1. monoclinic hafnium oxide, C substitutional on O (CO), O site, CN = 3 (Hf), d_avg = 2.08 Å, M = 1 μB (q = +3), 0 μB (q = +2): DD-r2SCAN (remark: it has rearranged away from the named sites; one charge is never the lowest (negative U); the spin is unsure; the host also self-traps holes; such values missed their lab check) spectral width of the emission at T = 0 K (h⁺ capture, initial q = +2) 0.57 eV
2. Ni-Al compound Ni3Al4 in Ia-3d: r2SCAN+rVV10//rev-vdW-DF2 formation energy from the elements -0.6 eV per atom
3. CHC adlayer on the Ni/Si-terminated NiSi(010) surface (b < a < c), slab cell with a surface area of 1.16 nm²: r2SCAN+rVV10//rev-vdW-DF2 (remark: not checked against measurements; the surface itself rearranges) mean reaction energy per adsorbate for forming the adlayer from CH4(g) and H2(g), at 10.4 nm⁻² 3.86 eV
4. amorphous SiO2 with 4.1×10¹⁴ OH/cm², tricarbonyl(trimethylenemethane)ruthenium adsorbed on a full inhibitor layer of butylphosphonic acid (bound by BuPO3H2 + OH* → PC4H10O3* + H2O; 3.4 per nm²), in-plane cell area 1.45 nm²: r2SCAN+rVV10 (remark: not checked against measurements; one patch of a glass that a learned potential made; the slab has a lower form) adsorption energy for molecular (undissociated) adsorption, negative if favorable -0.77 eV
5. the gas-phase dissociative ionization e⁻ + Ga(vinyl)3 → Ga(vinyl)2 + C2H3⁺ + 2 e⁻: B2GP-PLYP-D3(BJ)//ωB97X-D3(BJ) (remark: not checked against measurements) Eth (thermochemical, 0 K) 12.24 eV
6. Sn on In's site beside a vacancy of Se in free-standing monolayer InSe: HSE06 most positive stable charge state 1 e, lowest stable charge state -1 e
7. amorphous In-Ga-Zn oxide (In:Ga:Zn = 1:4:1), O atom (bonded to 1 In and 2 Ga at 1.83 to 2.25 Å), defect-free, quenched sample 1: LAK on r2SCAN geometries (remark: such values missed their lab check; a learned potential made the glass) ¹⁷O NMR quadrupolar coupling parameter C_Q 4.86 MHz
8. rutile tin dioxide, Y substitutional on Sn (YSn), direction-averaged, q = -1, n_def = 1e20 cm⁻³, carrier-phonon scattering not included: r2SCAN + T-matrix and Boltzmann transport (remark: this method missed its lab check on dopants that give free carriers; the defect's scattering is probably a little low) phonon thermal conductivity kph at 300 K for a Casimir length of 20 nm 10.9 W/mK, phonon thermal conductivity kph at 300 K for a Casimir length of 100 nm 20.2 W/mK, phonon thermal conductivity kph at 300 K for a Casimir length of 1000 nm 31.7 W/mK